Simulation summary

Crystal  Space group  System  Method  Remark  Result
the gas-phase silylation MoOCl3 + Si2H6 → MoO(SiH3)Cl2 + SiH3Cl  -  -  ωB97X-D3(BJ)  -  Mo-Si distance (new bond in the first product) 2.50 Å; Mo-Si Mayer bond order (new bond in the first product) 0.99; Hirshfeld charge on the Mo in the first product 0.64 e; Si-Cl distance (new bond in the second product) 2.05 Å; Si-Cl Mayer bond order (new bond in the second product) 1.13; Hirshfeld charge on the Si in the second product 0.34 e
Si(110), with one H on each top Si atom  -  reaction Si-H* + SiHCl3 → Si-Cl* + SiH2Cl2, 1.25 nm² cell  optB88-vdW//r²SCAN+rVV10  not checked against measurements  reaction energy (from the separated reactants to the adsorbed products) -0.43 eV; reaction energy (from the separated reactants to the separated products) -0.04 eV; desorption energy of the gaseous product 0.39 eV
single gas-phase pair of neutral F and V atoms  -  lowest electronic state found, relative to the separate atoms  scalar-relativistic r²SCAN  not checked against measurements  interaction energy (0.4 Å apart) 898.1 eV; interaction energy (0.45 Å apart) 650.2 eV; interaction energy (0.5 Å apart) 467.3 eV; interaction energy (0.6 Å apart) 244.4 eV
the gas-phase dissociative electron attachment e⁻ + TaCl5(OH2) → TaCl5⁻ + H2O  -  -  B2GP-PLYP-D3(BJ)//ωB97X-D3(BJ)  not checked against measurements  thermochemical threshold energy at 0 K -1.74 eV
Ta(110) with 4.9 Cl per nm² on its terrace  -  etch step *TaCl3 + *Cl → TaCl4(g) (the Ta is an adatom, and takes Cl from the terrace), 1.23 nm² cell  RPBE//r²SCAN+rVV10  not checked against measurements; the open-shell product is less sure  reaction energy (to the separated products) 2.01 eV; desorption energy of the gaseous product (from its lowest adsorbed form found) 1.97 eV
hydrogenated amorphous silicon carbon nitride (SiCN:H) with 21 at.% H (model composition Si46N32C26H28)  -  one CH4 molecule, at one cell's bottleneck, in a ring of 7 Si, 2 C and 5 N atoms, centred 0.42 Å from the nearest atom of the undisturbed glass, closest contact H to Si 1.86 Å, at the transition state  r²SCAN+rVV10  the glass is a bond-switching model; bonds of the glass change; for the intact gas, which may also react with the glass  Bader charge of the molecule -0.07 e; longest bond length in the molecule 1.085 Å; largest displacement of an atom of the glass 2.03 Å; strain energy of the glass 3.65 eV; strain energy that stays once the gas is removed 1.90 eV
gaseous GaMe(OAc)  -  name: (acetato)(methyl)gallium  ωB97M-V//ωB97X-D3(BJ)  -  Ga 4s share of the extra electron's orbital in the relaxed anion 33 %; Ga 4p share of the extra electron's orbital in the relaxed anion 30 %; C 2p share of the extra electron's orbital in the relaxed anion 22 %; share of the extra electron's orbital in the relaxed anion that lies outside the free atoms' occupied shells 5 %; root-mean-square radius of the extra electron's orbital in the relaxed anion 2.0 Å
4H-SiC  P63mc  B on C's site next to B on Si's site, in its lowest form at each charge  HSE06  the pair may not be bound; not checked against measurements  relaxation volume (charge -2, Fermi level at the valence band top) -0.8 Å³; relaxation volume (charge -2, Fermi level at the conduction band bottom) -1.6 Å³; slope of the formation energy with tensile biaxial strain in the (001) plane (charge -2, Fermi level at the valence band top) 86 meV/%; slope of the formation energy with tensile strain under uniaxial stress along [100] (charge -2, Fermi level at the valence band top, minimum over orientations) 32 meV/%; slope of the formation energy with tensile strain under uniaxial stress along [100] (charge -2, Fermi level at the valence band top, maximum over orientations) 38 meV/%
NiSi  Pnma  Ge migration by the interstitial mechanism, axes b < a < c  r2SCAN  -  Bader charge of Ge (in the lowest state) 0.23 e; magnetic moment of Ge (in the lowest state) 0.0 μB; relaxation volume (in the lowest state) 21.7 Å³; shortest Ge-Ni distance (in the lowest state) 2.19 Å; shortest Ge-Si distance (in the lowest state) 2.56 Å
amorphous indium gallium zinc oxide with an atomic ratio of In:Ga:Zn = 1:3:6  -  Ga atom (neighbours O at 1.81, 1.82 and 1.82 Å; nearest metal Ga at 2.78 Å; 1.75 Å from the defect) at an O vacancy (charge +1; the missing O was bonded to 2 Ga and 1 Zn; nearest metals Ga at 1.7 Å, Ga at 1.8 Å, Zn at 2.6 Å, Zn at 3.2 Å and Ga at 3.3 Å)  HSE06 on r²SCAN geometries  a learned potential made the glass; this form is never the stable one in HSE06  net s spin on the atom (in its PAW sphere) 0.041 electrons; net p spin on the atom (in its PAW sphere) 0.087 electrons; net d spin on the atom (in its PAW sphere) 0.014 electrons
self-trapped holes (a peroxide at charge +2) in amorphous InGaZnO4 of low density (4.75 g/cm³)  -  on atoms within a few Å of an O site at the top of the valence band, originally bonded to Zn at 1.91 Å, Zn at 1.98 Å, In at 2.06 Å  HSE06 (relaxed in HSE06)  a learned potential made the glass; not checked against measurements, and a related check on crystals missed; one site in one model  effective correlation energy U 0.19 eV
hydroxylated (0001) surface of wurtzite ZnO with 5.6 bridging OH groups per nm²  -  Hf atom (in C6H18HfN3; bonded to 3 N, and to 2 O of the surface) of the adsorbed product of the step O-H* + Hf(NMe2)4 → O-Hf(NMe2)3* + HNMe2, coverage 0.92 per nm²  r²SCAN+rVV10  the slab has an unscreened polarization field; the product may have lower forms  shortest bond length Hf-N 2.04 Å; longest bond length Hf-N 2.31 Å; shortest bond length Hf-O (to the surface) 1.88 Å; longest bond length Hf-O (to the surface) 2.06 Å; height above the adsorbate-free surface's top heavy atom 1.4 Å